When the Vac(O)–Ca(Al) center in sapphire (Al2O3) (defect charge +2, electron spin 1/2, point symmetry ~C1) is calculated with PBEsol on HSE06 geometries, the total spin-up minus spin-down population of the Al atoms is -0.01 electrons, the total spin-up minus spin-down population of the Ca atoms is 0.00 electrons and the total spin-up minus spin-down population of the O atoms is 1.01 electrons.
We ran r2SCAN with HSE06 band edges on Ba(Sn) in Zn2SnO4 in P4122 (remark: a further charge may be stable) and found that its q_min (lowest stable charge state) is -2 e.
When 4H-SiC (space group P6₃mc) with 1.56% of the Si atoms replaced by O (7.6×10²⁰ cm⁻³) (neutral periodic dopants at a hexagonal site (4 C neighbours), undoped r2SCAN lattice, m site symmetry, no spin-orbit) is calculated with LAK on r2SCAN geometries (remark: not checked against measurements; another form is close in energy, and other methods may prefer it; other states lie between the host-like edges), the theoretical doping-induced band gap change between the host-like band edges is -0.012 eV.
We ran r2SCAN+rVV10 on Be-doped wurtzite ZnO with Be on 25% of cation sites ((0001) film, +2% biaxial strain, Zn36Be12O48 SQS cell, homogeneous polarization switching via the h-BN-like structure) and found that its mean anion displacement relative to the cations is 1.085 Å and its path-averaged dynamical charge of the anion is -2.04 e.
When Mn substituting for Al at the coincidence interface of Al-terminated θ-CuAl2(001) with two sheets of graphene (1 solute per 1.08 nm², 3:20 surface-cell coincidence, twist 15°, graphene strain 3.5% and -0.4%) is calculated with RPBE+D4 (remark: the same calculation in r2SCAN missed its lab check; an idealized interface, with no sites tried inside the graphene; its dispersion energy is unsure; its electronic state is unsure), the Rice-Wang change in cleavage work per impurity atom (negative when embrittling), impurity left on the CuAl2 side of the cleaved interface is -0.06 eV.
When a silicon vacancy near the interface between SiO2 and Si(001) in model 3 (4.9 Å into Si from interface 1, 4-fold Si-coordinated site) is calculated with hybrid DFT (HSE06) (remark: one site in one model; a nearby site is lower; a lower state of another sort isn't counted; this method missed its lab check), the (-1/-2) charge transition level above the Si VBM is 0.82 eV, the E_C − E_t (-1/-2, Si) is 0.31 eV, the -1/-2 CTL referenced to the VBM of amorphous SiO2 is 4.23 eV and the (-1/-2) charge transition level below the CBM of amorphous SiO2 is 3.24 eV.
When an O atom (of a hydroxyl; neighbours Ga at 1.86 Å (which has 4 O), Zn at 2.02 Å (4 O); H at 0.986 Å; 0.99 Å from the defect) at interstitial H (charge +1; as a hydroxyl; nearest metals Ga at 2.3 Å, Ga at 2.3 Å, Zn at 2.4 Å, Ga at 2.7 Å and Zn at 3.0 Å) in gallium zinc oxide (amorphous, 1 Ga per 1 Zn) is calculated with LAK on r2SCAN geometries (remark: such values missed their lab check; a learned potential made the glass; includes a lasting rearrangement of the glass; the sign means little, as η is near 1), the oxygen-17 quadrupolar coupling C_Q is 5.86 MHz and the asymmetry parameter η of the electric field gradient tensor is 0.94.
When gaseous As(SMe)2 (name: bis(methanethiolato)arsenic) is calculated with ωB97M-V//ωB97X-D3(BJ) (remark: not checked against measurements), the adiabatic electron affinity is 1.76 eV.
We ran LAK on r2SCAN geometries on a Zn atom (bonded to 4 O; 2.98 Å from the defect) at interstitial H (charge +1; as a hydroxyl; nearest metals Zn at 2.3 Å, Zn at 2.4 Å, Ga at 2.5 Å, Zn at 2.8 Å and Zn at 3.0 Å) in amorphous Ga-Zn oxide (Ga:Zn = 1:2) (remark: such values missed their lab check; a learned potential made the glass; the sign means little, as η is near 1) and found that its C_Q (e²qQ/h) of ⁶⁷Zn is 26.5 MHz.
We ran r2SCAN+rVV10 on zinc blende GaN with Mg on 4.17% of the cation sites and Ta on 2.08% of the cation sites (stress-free, one quasi-random Ga45Mg2TaN48 cell) and found that its effective coordination number (ECN) of N is 4.0 and its average length of bonds to N is 1.949 Å.
We ran DFT (r2SCAN) on an O atom (bonded to 1 In, 1 Ga and 2 Zn; 3.84 Å from the defect) at an O vacancy (charge +2; the missing O was bonded to 2 In, 1 Ga and 1 Zn; nearest metals Zn at 2.2 Å, In at 2.3 Å, In at 2.3 Å, Ga at 2.9 Å and Ga at 3.2 Å) in amorphous phase of In-Ga-Zn-O with 1:3:2 cation stoichiometry (remark: such values missed their lab check; a learned potential made the glass) and found that its oxygen-17 quadrupolar coupling C_Q is -2.59 MHz and its asymmetry parameter η of the electric field gradient tensor is 0.64.
We ran one-shot HSE06 on r2SCAN+rVV10 orbitals and geometries on a vacuum-separated HfO2 (100) slab containing 6 cation planes and constructed from the non-centrosymmetric orthorhombic structure (space group Pca2_1) (P ∥ c, bare 1×2 slab cell, 1 Ta-for-Hf and 1 N-for-O substitutions per 51 Å², dopants in the cation layer just below the surface) (remark: not checked against measurements; the doped film is only metastable; the k-mesh can miss a band edge) and found that its ionisation potential of the dopant-side surface is 8.33 eV, its ionization energy (IE) on the side opposite the dopants is 8.45 eV, its E_vac − E_CBM at the surface near the dopants is 3.05 eV, its far-side electron affinity is 3.17 eV and its theoretical energy gap (counting any surface states) is 5.28 eV.